Simulation summary

r²SCAN+rVV10 predicts that α-V2O5 [Pmmn, orthorhombic] has a mean atoms-in-molecules (AIM) basin volume for V of 6.8 Å3 and a mean atoms-in-molecules (AIM) basin volume for O of 14.2 Å3.
DFT (r2SCAN) gives HfZrRhZn [P4mm, tetragonal] a nearest-neighbour Hf–Rh distance of 2.77 Å, a nearest-neighbour Hf–Zn distance of 2.85 Å and a nearest-neighbour Zr–Rh distance of 2.88 Å.
r²SCAN+rVV10 predicts that HNO3 [P21/c] has a ΔE_f of -0.51 eV/atom.
DFT (r2SCAN) gives SrCa3Ir [C2/m, monoclinic] (remark: metallic, and in good metals electrons carry most of the heat) a K/μ of 1.64, a longitudinal acoustic velocity of 3.62 km/s, a sound velocity v_T (shear mode) of 2.10 km/s, an average sound velocity of 2.33 km/s, a θ_Debye of 211 K and a minimum phonon thermal conductivity of 0.40 W/m-K.
DFT (r2SCAN) predicts that Sc5ZrRu6 [Immm, orthorhombic] has a small-sphere absorption in water over the 400–700 nm range of 13 μm²/μm³ and a small-sphere absorption in water over the 700–1350 nm range of 10 μm²/μm³.
DFT (r2SCAN) predicts that Ca3Ag4Ga2 [C2/m, monoclinic] has a R at λ = 450 nm of 71 %, a R at λ = 550 nm of 68 %, a R at λ = 633 nm of 66 % and a R at λ = 650 nm of 65 %.
r²SCAN+rVV10 predicts that Rb2CuRhBr6 [P-3m1] has a mean atoms-in-molecules (AIM) basin volume for Rb of 28.4 Å3, a mean atoms-in-molecules (AIM) basin volume for Cu of 12.2 Å3, a mean atoms-in-molecules (AIM) basin volume for Rh of 14.4 Å3 and a mean atoms-in-molecules (AIM) basin volume for Br of 33.0 Å3.
r²SCAN+rVV10 gives Rb3Ce3NpS8 [R-3m] a V/N of 31.0 Å³ per atom.